compound & symmetry & system & functional & result \\
\hline
Y2Rh3In & No. 166 & spin-orbit: if heavy & DFT (r2SCAN) & minimum over directions of the phonon-limited resistivity ρ at 300 K (r2SCAN, with SOC correction if any) 25.56 μΩ·cm; resistivity anisotropy ρ_max/ρ_min (r2SCAN, with any spin-orbit correction) 2.15; phonon-limited resistivity at 77 K from the Ziman formula (r2SCAN, including any spin-orbit correction) 8.34 μΩ·cm; phonon-limited (1/ρ)(dρ/dT) at T = 300 K 0.344 % per K; τ_Drude (300 K, r2SCAN, SOC-corrected where applicable) 8.5 fs; plasma frequency (r2SCAN, with any SOC correction) 3.80 eV \\
AuCu3-type LaPd3 & - & spin-orbit: if heavy & DFT (r2SCAN) & minimum over directions of the phonon-limited resistivity ρ at 300 K (r2SCAN, with SOC correction if any) 7.87 μΩ·cm; resistivity anisotropy ρ_max/ρ_min (r2SCAN, with any spin-orbit correction) 1.00; phonon-limited resistivity at 77 K from the Ziman formula (r2SCAN, including any spin-orbit correction) 1.56 μΩ·cm; r2SCAN phonon-limited temperature coefficient of resistivity α at 300 K with any correction for spin-orbit coupling 0.346 % per K; τ_Drude (300 K, r2SCAN, SOC-corrected where applicable) 29.2 fs; plasma frequency (r2SCAN, with any SOC correction) 4.61 eV \\